Simulation summary

Q: What does r2SCAN give for cubic TiSi$_{31}$ (I$\bar{4}$3m)?
A: The volume is 20.5 Å³/atom.

Q: What does r²SCAN with independent particles and HSE06's gap, where absorption reaches 1 per μm give for Cs2KYH6 (Fm-3m) (gap: HSE06, wavelength: 589, thickness: 500)?
A: The photon energy at which absorption reaches 1 per μm is 3.90 eV.

Q: What does r2SCAN give for tetragonal VFePt$_2$ (P4/mmm)?
A: The volume is 14.1 Å³/atom.

Task: estimate the r2SCAN result for cubic Cu$_3$Ga$_5$Sb$_2$S$_6$ (2 1 1) (I$\bar{4}$3m) (remark: may be polar).
Answer: surface energy 0.61 J/m2

Q: What does r2SCAN give for a neutral N vacancy in Hf3BN2 (Immm)?
A: The change of the net moment by a vacancy is 0.00 μB.

Task: estimate the r2SCAN result for tetragonal La$_3$BeN$_3$ (P4/mmm).
Answer: shear modulus 63 GPa and Young's modulus 160 GPa

Q: What does HSE06 give for triclinic Sr$_7$W$_5$O$_{22}$ (P$\bar{1}$)?
A: The computed band gap is 4.15 eV.

Q: What does r2SCAN give for trigonal SrCa$_2$Al$_6$C$_6$ (P$\bar{3}$1m)?
A: The bulk modulus is 129 GPa.